First-principles data

K8LiNa3P4 (Imm2, orthorhombic) by GGA-PBEsol -> mean interatomic distance between lithium and its 3 nearest neighbouring atoms 2.879 Å